Calculated properties

ordered Cs0.6Rb0.4I, thin film exposing the (100) face, film thickness ~8 Å, {211}-oriented with respect to the parent cubic axes, K in place of the outermost Cs by DFT (r2SCAN) => ionization potential 5.3 eV
Al3PSb2 (P3m1), germanium-on-phosphorus substitution (site 2 of 2), sublattice concentration 1/8 by DFT (r2SCAN) => substitution energy 1.6 eV
Li2S2SeSn (Cmc21) by DFT (PBEsol) => volume 23 Å³/atom
AlGa4P3Sb2 (Cm), lead-on-gallium substitution (site 2 of 4), sublattice concentration 1/12 by DFT (r2SCAN) => calculated widest gap near the Fermi level 0.333 eV, calculated gap between filled and empty levels 0.000 eV
CrRh3(0001) surface (P63/mmc), slab thickness = 4.2 Å by mBEEF (remark: doubtful) => work function 5.0 eV
FeNiTe (P-3m1) by PBEsol+DMFT => largest lasting moment of a d shell in the paramagnet 2.389 μB, largest instantaneous moment of a d shell 2.651 μB
Cu4In2SbSn (Pm) by hybrid DFT (HSE06) => volume 18 Å³/atom
AuPd2Zn6 (P-62m) by DFT (PBEsol) => bulk modulus 131 GPa